Calculated properties

Ba3In2Ga3 (P63/mmc) by r²SCAN => resistivity × MFP, worst axis 57.0 ×10⁻¹⁶ Ω m²
Ga12PdY4 (Im-3m, #229) by r²SCAN => unscreened free-electron (Drude) plasma energy 3.68 eV, energy of the lowest plasmon mode 14.43 eV, localised surface plasmon Q factor (−ε1/ε2) for 633 nm light 0.19, percentage of solar radiation absorbed by an opaque slab 33 %, luminous transmittance of a 10 nm thick film 15 %, interband ε2 averaged over 800–2500 nm 59
Mg2B2O5 (P1, #1) by r²SCAN shifted to the HSE06 gap => refractive index at 589 nm in a direction 29° from the a axis 1.57, index of refraction at 589 nm for light polarized 49° from the c-axis 1.64, principal refractive index at 589 nm (21° from b) 1.65
SnGa2Ca5 (I4/mcm, #140) by r²SCAN => Ca 3d projected DOS at the Fermi level (states/eV per Ca atom) 0.39, Ga 4s projected DOS at the Fermi level (states/eV per Ga atom) 0.007, Ga 4p projected DOS at the Fermi level (states/eV per Ga atom) 0.80, Sn 5s projected DOS at the Fermi level (states/eV per Sn atom) 0.008, Sn 5p projected DOS at the Fermi level (states/eV per Sn atom) 0.24
SnCrCdS4 (Imma, #74) by r²SCAN => distance between the nearest chromium and sulfur atoms 2.39 Å, distance between the nearest cadmium and sulfur atoms 2.53 Å, distance between the nearest tin and sulfur atoms 2.64 Å
Mo3Hf (Immm, #71) by r²SCAN => modulus of rigidity (G) 84.0 GPa, Young's modulus (Y) 223 GPa, Poisson ratio 0.33, ρ 11.6 g/cm^3, bulk modulus 215 GPa, elastic anisotropy (universal index) 0.41
Tl3PO4 (P63, #173) by GW (G0W0 from r²SCAN) => calculated VBM–CBM gap 4.34 eV
Na2NbO6As (C2/c, #15) by HSE => calculated smallest valence-to-conduction band separation at the same k-point 5.00 eV, calculated fundamental gap including spin–orbit effects 5.00 eV
WRb2OCl5 (I4mm, #107) by HSE => calculated smallest valence-to-conduction band separation at the same k-point 2.77 eV
AgC3O4N (Pbca, #61) by r²SCAN => E_form -0.30 eV/atom
GaCdAsS (R3m, #160) by r²SCAN => energy offset between the first and second valence bands 0.00 eV
Co3Te4 (C2/m) by r²SCAN => C11 104 GPa, C12 32.2 GPa, C13 35.8 GPa, C22 152 GPa, C23 51.3 GPa, C33 124 GPa
YAgNiF6 (P-31c) by r²SCAN+U => hole effective mass mh* in the (001) plane 29 m0, c-axis hole effective mass 14 m0
Cr2WNb (Fm-3m, #225) by r²SCAN => Fermi-level density of states g(EF) in the presence of SOC 0.57 per eV per atom, cohesion energy calculated with SO coupling 5.09 eV/atom
Mg2Rh3As (R-3m) by r²SCAN => rhodium 4d occupation number per atom 8.5, band center ε_4d − EF of occupied Rh states -2.38 eV, arsenic 4s occupation number per atom 1.6, band center ε_4s − EF of occupied As states -12.40 eV, arsenic 4p occupation number per atom 3.6, band center ε_4p − EF of occupied As states -4.98 eV
Pt4NiV (Cmmm, #65) by r²SCAN => Drude plasma energy ħΩ_p 4.31 eV, vF,rms 3.31 ×10⁵ m/s, ρλ 10.3 ×10⁻¹⁶ Ω m², lowest free-carrier plasma energy 3.14 eV, highest plasma frequency ωp in any direction 4.97 eV, resistivity × MFP along the best axis 8.02 ×10⁻¹⁶ Ω m²